[r2SCAN] barium metasilicate (BaSiO3) (C2/c): E_f = -3.24 eV per atom; vs measured: BaSiO3 (P212121): formation enthalpy = -1623.6 kJ/mol (298 K)
[PBEsol] Hf4O (P-3m1): shear elastic modulus = 62 GPa, modulus of elasticity = 162 GPa